First-principles data

r2SCAN+rVV10 run on trigonal Cu2EuTe2 in P-3m1 finished: density = 7.31 g/cc, energy relative to the most stable decomposition products = 77 meV/atom, atomization energy per atom = 3.89 eV atom⁻¹
DFT-PBE run on hexagonal BiAgBa in P63/mmc, (10-11) surface plane finished: surface energy = 0.46 J/m^2
r2SCAN+rVV10 run on monoclinic CdBF4I in C2, (001) surface plane, atoms: as cut, against: CdTe finished: ionisation potential from a semi-local functional = 7.33 eV, semilocal EA = 4.16 eV
r2SCAN+rVV10 run on Mo2Ga3B2 in Cmmm finished: density = 7.38 g/cc, atomization energy per atom = 4.95 eV atom⁻¹, electronic DOS g(EF) = 0.534 per eV per atom
HSE (33% exchange) defect energies with mass action run on ZnTe containing 10^19.33 As atoms/cm³, grown at 1000 °C and anion richness 0.42 (0 = anion-poor, 1 = anion-rich) finished: log10 p (cm^-3) = 19.33, log₁₀ of the charge carried by compensating defects in e per cm³ = 16.5, chemical potential excess over saturation = -0.0959 eV
r2SCAN+D4 run on rhombohedral bismuth scandate in R-3, (0001) surface plane finished: surface energy = 0.17 J/m^2
DFT-r2SCAN run on orthorhombic NiBa2P in Amm2, (013) surface plane, spin polarization neglected finished: surface energy = 0.40 J/m^2
r2SCAN run on SnSe containing 10^18.65 Na atoms/cm³, grown at 300 °C and anion richness 1 (0 = anion-poor, 1 = anion-rich) (remark: in holes, at the solubility limit) finished: common logarithm of the doping limit per cubic centimetre = 19.93